First-principles data

[PET-MAD-S 1.6 (machine-learned potential)] HfTa₂Nb₂ (112̄0) surface in R3̄m, #166, 11.7 Å thick: surface energy = 2.23 J/m²
[MACE-MPA-0+D3(BJ) (machine-learned potential)] calcium metatantalate (010) surface in C2/m, #12, 7.6 Å thick: surface energy = 1.10 J/m²
[hybrid DFT (HSE06)] L10 TaIr (110) surface, 6.0 Å thick (remark: doubtful: it includes the strain energy of another functional's geometry): surface energy = 3.31 J/m²
[r²SCAN+SOC] CaMgAu₂ (112̄0) surface in R3̄m, #166, 9.3 Å thick (remark: doubtful: it includes the strain energy of another functional's geometry): surface energy = 0.91 J/m²
[PET-MAD-S 1.6 (machine-learned potential)] MgPd3P in P21/m, (010) surface, 7.8 Å film: surface energy = 1.11 J/m²
[DFT (r2SCAN)] GaAl4P2As3 in I-4m2, (100) surface, 4.0 Å film: surface energy = 0.71 J/m²
[DFT (PBEsol)] ordered Mg₀.₂₅Zn₀.₇₅O (100) surface in I4/mmm, #139, 4.3 Å thick: surface energy = 0.81 J/m²
[hybrid DFT (HSE06)] Pb3Sn2SSe4 in I4/mmm, (100) surface, 8.5 Å film (remark: doubtful: it includes the strain energy of another functional's geometry): surface energy = 0.18 J/m²
[rev-vdW-DF2] YAg₈ (110) surface in I4/mmm, #139, 12.4 Å thick (remark: doubtful: it includes the strain energy of another functional's geometry): surface energy = 1.02 J/m²
[DFT-LDA] Nb5Mo in Cmmm, (010) surface, 20.5 Å film (remark: doubtful: it includes the strain energy of another functional's geometry): surface energy = 2.58 J/m²
[DFT (PBEsol)] LaRuZn (101̄0) surface in P6̄2m, #189, 12.0 Å thick: surface energy = 1.23 J/m²
[DFT-LDA] Ag₇Cu₃ (101) surface in P4/mmm, #123, 8.5 Å thick (remark: doubtful: it includes the strain energy of another functional's geometry): surface energy = 1.50 J/m²
[DFT (r2SCAN)] NaRhSe₂ (112̄0) surface in R3̄m, #166, 3.8 Å thick: surface energy = 0.70 J/m²
[EAM (force field)] Co3NiCu3 in I4mm, (100) surface, 5.0 Å film: surface energy = 1.85 J/m²
[optB88-vdW] Ti₂Pd₂GaBi (110) surface in I4̄2d, #122, 4.3 Å thick (remark: doubtful: it includes the strain energy of another functional's geometry): surface energy = 1.28 J/m²
[r²SCAN+SOC] Rb₂CaCl₂I₂ (100) surface in I4/mmm, #139, 8.0 Å thick (remark: doubtful: it includes the strain energy of another functional's geometry): surface energy = 0.22 J/m²